Within LDA, a neutral Zr-on-Hf antisite defect (Zr_Hf) (site 2 of 2) in TiZrHf2Si8 (space group Pm, No. 6) (24-site supercell, all Δμ = 0 relative to the elemental phases) is found to have a defect formation enthalpy ΔHf of -0.2 eV.